DFT results

| compound | symmetry | case | functional | remark | result |
|---|---|---|---|---|---|
| a-In-Ga-O (cation ratio In:Ga = 3:1) | - | O atom (bonded to 2 In and 1 Ga; 1.56 Å from the defect) at interstitial H (charge -1; as a hydroxyl; nearest metals Ga at 2.7 Å, Ga at 2.7 Å, In at 2.8 Å, In at 2.8 Å and Ga at 3.2 Å) | HSE06 on r2SCAN geometries | such values missed their lab check; a learned potential made the glass; metals trap two of the electrons, and in HSE06 such forms are almost never as stable as charge +1; includes a lasting rearrangement of the glass | nuclear quadrupole coupling constant C_Q of ¹⁷O 4.76 MHz |
| added yttrium atom in sp²-hybridized amorphous BN | - | EF at midgap | PBEsol on r2SCAN geometries | not checked against measurements; the glass is a bond-switching model | q of the most stable charge state 1 e |
| TiO₂ with an amorphous structure | - | reaction Ti-O + H2S → Ti-SH + H-O of one molecule with one Ti-O bond, for one representative 2.17 Å Ti–O bond, attacked Ti coordinated by 6 O, leaving O by 3 Ti, at 102° and 112° to the breaking bond | r2SCAN+rVV10 | a learned potential made the glass | calculated zone-centre energy gap of the cell prior to the molecule's arrival 3.00 eV; calculated cell bandgap at the Γ point with the molecule adjacent, prior to reaction 2.66 eV |
| C | Fd-3m | Pt on C's site, charge -1, 3 unpaired electrons | HSE06 (partly with r2SCAN force constants) + T-matrix | not checked against measurements; leaves out scattering by the defect's spin or reorientation; from a small supercell, whose images affect the defect strongly | lowest-lying phonon scattering resonance frequency, phase-shift derived, sharp or broad 4.7 THz |
| polar orthorhombic (Pca21) ZrO₂ with La on 6.25% of the cation sites and compensating vacancies on 1.56% of the O sites | - | (001)-oriented film at 0% epitaxial strain, biaxial, one Zr₃₀La₂O₆₃ special quasirandom structure, uniform switching in which polar layers become spacers and vice versa | HSE06 on r2SCAN+rVV10 geometries | not checked against measurements | polarisation switching barrier 30.4 meV per formula unit |
| zinc-blende GaAs | F-43m | N on As's site next to interstitial H, net spin 0 μB at charge +1 and 1 μB at charge 0 | HISS | such barriers missed their lab check, and real ones can be far lower | Marcus-theory energy barrier to electron capture, initial charge +1 0.00 eV; classical hole capture barrier at charge 0 from the configuration coordinate diagram 0.37 eV; Marcus hole-capture barrier, q = 0 0.32 eV |
| near-interfacial P_Ge defect with H incorporated in GeO₂-on-Ge(001) | - | d_int = 3.6 Å (in Ge, from interface #1) | r²SCAN | one site in one model; one charge is only metastable; the same calculation in HSE06 missed its lab check | ε(+2/+1) − E_VBM, Ge -0.59 eV; ε(+1/0) − E_VBM, Ge -0.34 eV |
| monoclinic hafnium oxide | - | complex formed by tungsten incorporated on the hafnium sublattice and a vacancy on the hafnium sublattice, total spin moment of 0 μB in the 0 charge state and 1 μB in the -1 charge state | HISS | one charge is never the lowest (negative U); such values missed their lab check | Franck–Condon energy EFC in final charge state -1, from the ground-state geometry of initial charge state 0 3.18 eV |
| aqueous equilibrium [Co(C10H12N2O8)(H2O)]²⁻ ⇌ [Co(C10H12N2O8)(OH)]³⁻ + H⁺ | - | ligand, in any protonation state: ethylenediaminetetraacetate | PBE0-D3(BJ)/SMD//B3LYP-D4 with 12 explicit outer waters | the same calculation in ωB97M-V/SMD missed its lab check; the method's mean absolute error on like measurements is 2.2 log units | acidity constant pK_a at 25 °C 12.4 |
| gaseous Rh(CH3O)3F3 | - | - | ωB97X-D3(BJ) | - | electric dipole moment 3.74 D |
| unsupported 8-cation-layer ZrO₂ (1̄01) slab cleaved from the monoclinic P21/c phase | - | H₂O adsorbed on both faces, 4 per 35 Å² on each | r2SCAN+rVV10 | not checked against measurements; some molecules are loosely bound and turn easily; sensitive to the arrangement of H | ionization energy shift with respect to the bare film (referenced to the bulk band edge, average of both faces) 0.33 eV |
| atomic Si adsorbed on Rh(211) precovered with 4.5 Si per nm² | - | 1.78 nm² cell | optB88-vdW//rev-vdW-DF2 | the same calculation in rev-vdW-DF2 missed its lab check on clean surfaces; the clean surface's cell may differ in width | change in adsorption energy relative to the clean surface (positive = weaker binding) 0.82 eV |
| molybdenum disilicide | I4/mmm | silicon-on-molybdenum-site plus molybdenum monovacancy pair | GGA-PBEsol | the same calculation in r2SCAN missed its lab check on diffusion in compounds; may not be converged with the cell's size | effective formation energy at 300 °C and exact stoichiometry 5.81 eV |
| pristine Co(0001) | - | Cl atom (in Cl3OW; bonded to W) of reacted WOCl4 (split into Cl3OW (on Co) and Cl (on Co)), surface coverage 1.19 nm⁻² | PBEsol ΔSCF on r2SCAN+rVV10 geometries | not checked against measurements; other products may be lower | Cl 2p3/2 binding energy shift relative to Cl bonded to W in gas-phase WOCl₄ (work function of the adsorbate-free surface added) -2.56 eV |
| hexagonal lanthanum oxide | - | yttrium incorporated on the lanthanum sublattice, charge +1, spin 1/2, about C1 symmetry, nucleus: La with 7 O at 2.32 to 2.78 Å, 2.78 Å from the atom with the most spin | r2SCAN on HSE06 geometries | - | spin density integrated over the atom's Voronoi cell -0.004 electrons |
| one-layer MoS₂ with 0.7 S atoms per nm² replaced by O | - | recoil ejection of MoO from the surface, MoO (bridging ligands included) given a 19.47 eV kick normal to and out of the surface, 5 Mo-S and 2 O-Mo bonds to the surface, Mo lying 1.63 Å below the top atom, 1.40 nm² lateral cell, 0 K, one MD run | r2SCAN molecular dynamics | - | MoO displacement along the outward normal at t = 98.91 fs 3.53 Å; MoO displacement along the outward normal at t = 118.22 fs 4.04 Å; MoO displacement along the outward normal at t = 140.23 fs 4.54 Å; MoO displacement along the outward normal at t = 166.65 fs 5.04 Å; MoO displacement along the outward normal at t = 199.31 fs 5.53 Å; MoO displacement along the outward normal at t = 238.52 fs 6.02 Å |
| a-In-Ga-O (cation ratio In:Ga = 1:5) | - | Ga atom (bonded to 4 O; 3.07 Å from the defect) at an O vacancy holding one H (charge +1; as H on metal; the missing O was bonded to 3 Ga; nearest metals Ga at 1.9 Å, Ga at 2.1 Å, Ga at 2.4 Å, Ga at 3.4 Å and Ga at 3.6 Å) | r²SCAN | not checked against measurements; a learned potential made the glass; includes a lasting rearrangement of the glass; without the cell's charged background, about 0.2 eV higher per unit of positive charge; with the core hole its sign may differ | initial-state ΔBE(Ga 1s) vs. the Ga mean in the defect-free film -0.32 eV; Ga 1s binding energy shift in the initial-state approximation, relative to the same atom without the defect 0.16 eV |
| a-In-Zn-O (cation ratio In:Zn = 1:2) | - | O atom (bonded to 4 Zn; to 1 In and 3 Zn without the defect; 2.65 Å from the defect) at an O vacancy holding one H (charge -1; as H on metal; the missing O was bonded to 4 Zn; nearest metals Zn at 1.7 Å, Zn at 1.8 Å, Zn at 2.3 Å, Zn at 3.2 Å and Zn at 3.4 Å) | r²SCAN | not checked against measurements; a learned potential made the glass; it may ionize in a larger cell; metals trap two of the electrons, and in HSE06 such forms are almost never as stable as charge +1; includes a lasting rearrangement of the glass; without the cell's charged background, about 0.2 eV higher per unit of positive charge; with the core hole its sign may differ | initial-state ΔBE(O 1s) vs. the O mean in the defect-free film 0.17 eV; O 1s binding energy shift in the initial-state approximation, relative to the same atom without the defect 0.13 eV |
| an O vacancy near the interface of SiO2 on the polar faces of 4H-SiC | - | 2.6 Å into the amorphous SiO2 from interface 2, the C face, (000-1), of 4H-SiC against SiO2, total charge 0, reaction: Si-Si + H2O → Si-OH + H-Si | r²SCAN | one path at one site in one model; not checked against measurements | energy change from the isolated neutral site and gaseous H₂O to the final state -2.10 eV |
| slab of Pca2_1 Hf₀.₅Zr₀.₅O₂(111) in contact on both sides with the (111) surface of short-circuited iridium electrodes | - | 6 cation planes thick, ordered alloy, fcc Ir strained to fit the film, abrupt single-domain model, polarization counted from cubic fluorite, with 1/2 F added for each outermost cation at its top interface, polarized toward the top interface, at the interface that the polarization points away from | r2SCAN+rVV10 | not checked against measurements | O(film)–Ir(electrode) contacts per unit interface area 8.8 per nm²; minimum distance between O in the film and Ir in the electrode 1.98 Å; mean contact distance d(O_film–Ir_electrode) 2.14 Å; Hf(film)–Ir(electrode) contacts per unit interface area 15.5 per nm²; minimum distance between Hf in the film and Ir in the electrode 3.00 Å; mean contact distance d(Hf_film–Ir_electrode) 3.45 Å |
| β-Si₃N₄(0001) terminated with 6.0 NH₂ and 6.0 NH groups per nm² | - | reaction N-H* + HfCl4 → N-HfCl3* + HCl (first ligand exchange), cell cross-section 1.50 nm² parallel to the surface | RPBE//r2SCAN+rVV10 | r2SCAN+rVV10 missed its lab check on barriers; a higher saddle may lie on the way; a lower path may exist; the path ends above the lowest product, and the step's own rise may be far lower | overall barrier height, largest energy difference between any state and a later, higher one, counting desorption 1.26 eV |
| wurtzite GaN co-doped with Mg (16.7% of cation sites) and Ge (16.7% of cation sites) | - | σ = 0, Ga₃₂Mg₈Ge₈N₄₈ SQS (one configuration), homogeneous P reversal, wurtzite → h-BN-like → inverted wurtzite | r2SCAN+rVV10 | - | mean anion shift relative to the cation sublattice 1.267 Å; average dynamical charge per anion along the switching path -2.99 e |
| diniobium nitride | P3̄1m | carbon interstitial, a further low-energy position, kick-out configuration with C in place of N and host N off its regular sites, C neighboring 6 Nb and lying 0.03 Å off the closest ideal N site | RPBE on rescaled r2SCAN geometries | not checked against measurements; the lowest interstitial has a host atom off its site, which may take a high barrier to reach | energy relative to r2SCAN's most stable site (C next to 6 Nb, host N displaced off the lattice sites), without zero-point energy 0.06 eV |
| HfZrO4 | Pc | W on Hf's site next to interstitial O, polar orthorhombic phase, Hf and Zr in alternate (001) planes, charge -1, spin 1/2, about C1 symmetry, nucleus: O with 1 W at 1.97 Å, 1 Hf at 2.07 Å and 1 Zr at 2.28 Å, 1.97 Å from the atom with the most spin | r2SCAN on HSE06 geometries | in a test radical the isotropic part was over 25% off the all-electron value | ¹⁷O hyperfine coupling (Axx + Ayy + Azz)/3 -1.91 MHz; ¹⁷O dipolar hyperfine coupling T (A∥ = a_iso + 2T) -5.29 MHz |